Computed values

Within r²SCAN with HSE06 band edges, La_{Ba} in NaBa4Sb3O12 [Im-3m, cubic] (remark: further charges may be stable) is found to have a donor level (+1/0) above Ev of 3.57 eV and a donor level (+1/0) below Ec of 0.01 eV.
A (21-30)-oriented surface of rambergite (MnS) (top layer MnS, then MnS) was studied in r²SCAN, where its surface energy per unit area equals 0.6 J m-2.
Within r²SCAN, a (100)-oriented surface of Ni2Pt3Zn [P4/mmm, tetragonal] (top layer half a layer of Pt, then Ni2Zn) is found to have a magnetic moment within the atomic spheres of the uppermost Pt atoms of 0.23 Bohr magnetons and a magnetic moment within the atomic spheres of the uppermost Ni atoms of 1.09 Bohr magnetons.
Within r²SCAN+U+rVV10, Mn2GeI6 [P-31m, trigonal] is found to have an exfoliation energy of 13.0 meV Å⁻², an E_exf of 66 meV per atom and a monolayer E_vac − E_VBM of 6.12 eV.